DFT results

compound; symmetry; system; functional; result
HfZrSi2O8; I-4; uniaxially strained by +1% along [001]; GGA-PBEsol; electron effective mass 6.44 m_0
InAl3Sb4; R3m; -; PET-OMAD-S (machine-learned potential); formation enthalpy -0.1 eV/atom
Fe8Co7Ni; P4/mmm; +2% biaxial strain parallel to (001); GGA-PBE; "lattice parameter a 2.903 Å; unit-cell edge length c 22.11 Å; theoretical density 8.178 g cm⁻³; mean NN distance 2.472 Å; minimum first-shell distance around Co 2.457 Å; distance from cobalt to the furthest atom in its first coordination sphere 2.482 Å"
Hf5NbCN5; P3m1; pressure: 16 GPa; r²SCAN; mean density of states in a window of roughly ±0.4 eV centred on EF 0.274 states/eV per atom
TaNbW2; P2/m; -; GGA-PBEsol; mean density of states in a window of roughly ±0.4 eV centred on EF 0.690 states/eV per atom
Dy2Hf2O7; Fd-3m; uniaxially strained by +1.5% along [110]; GGA-PBEsol; volume per atom 13 A^3/atom
Sc3InGa2N6; P3m1; (0001)-plane biaxial strain: -3.6%, cell clamped out of plane; r²SCAN+rVV10+SOC; "E(ε) − E(0) 53.60 meV/atom; ⟨σ∥⟩ (tension positive) -23.84 GPa"
NaZn2; P6/mmm; -; GGA-PBEsol; volume per atom 18 A^3/atom